Simulation summary

According to DFT (PBE), ordered InP0.5Sb0.5 (P3m1, No. 156) has an average volume per atom of 31.3 Å^3/atom.